{"compound": "tetragonal ordered Zn0.5Cd0.5O", "space_group": "P4/mmm", "method": "rSCAN", "remark": "doubtful: it includes the strain energy of another functional's geometry", "energy of mixing from CdO and ZnO in the Fm-3m structure [meV/atom]": 117.0}
{"compound": "tetragonal BaO2", "space_group": "I4/mmm", "system": "(001) surface plane, 6.9 Å thick", "method": "HSE06@PBE", "ionization potential [eV]": 5.71}
{"compound": "rock-salt NiO", "system": "Ni-site Li, Li doping level: 25%", "method": "DFT (r2SCAN)", "remark": "not the ground state", "density of states within about 0.4 eV of the Fermi level [states/eV per atom]": 0.214, "spin polarisation near the Fermi level [%]": 84.81, "net spin moment of the cell [μB]": 5, "largest spin moment on one atom [μB]": 1.488}
{"compound": "tetragonal WGeSi", "space_group": "I4mm", "system": "(100) surface plane, 9.8 Å thick", "method": "DFT (r2SCAN)", "density of states within about 0.2 eV of the Fermi level [states/eV per atom]": 0.546}
{"compound": "monoclinic indium gallium arsenide In2GaAs3", "space_group": "Cm", "system": "neutral Ga-on-As antisite (next to 2 Ga and 2 In), 30-atom supercell at -1% equibiaxial strain parallel to (001), pure elements as reservoirs", "method": "PET-OMAD-S (machine-learned potential)", "formation energy [eV]": 1.67}
{"compound": "α-PbF2", "space_group": "Pnma", "system": "Pb-site Bi, 1 in every 8 substituted", "method": "DFT (PBE)", "remark": "doubtful", "net spin moment of the cell [μB]": 0.092, "largest spin moment on one atom [μB]": 0.007}
{"compound": "Bi3Sb3Te4Se2", "space_group": "P3m1", "system": "neutral Sb vacancy (site 1 of 3), 36-atom cell, from the pure elements", "method": "SevenNet-l3i5+D3(BJ) (machine-learned potential)", "formation energy [eV]": 0.86}
{"compound": "CdO", "space_group": "Fm-3m", "method": "DFT (PBE)", "density of states within about 0.4 eV of the Fermi level [states/eV per atom]": 0.051}
{"compound": "Pt4Se7Te", "system": "sheet", "method": "DFT (r2SCAN)", "remark": "doubtful", "electron affinity [eV]": 4.94}
{"compound": "monoclinic ordered CdSe0.4Te0.6", "space_group": "Cm", "system": "(010) surface plane, 6.9 Å thick", "method": "DFT (PBE)", "surface energy [J/m2]": 0.24}
{"compound": "HfZrO4", "space_group": "P-4m2", "system": "F substituting for O (next to 2 Zr), 12.5% F", "method": "DFT (PBEsol)", "remark": "doubtful", "net spin moment of the cell [μB]": 1}
{"compound": "chalcopyrite ZnGeAs2", "space_group": "I-42d", "system": "(110) surface plane, 10.2 Å thick", "method": "optB86b-vdW", "ionization potential [eV]": 5.08}